{"compound": "full-Heusler ScPd2Pb", "system": "(110)-oriented surface, 7.0 Å slab", "method": "r2SCAN+rVV10", "calculated bandgap [eV]": 0.00}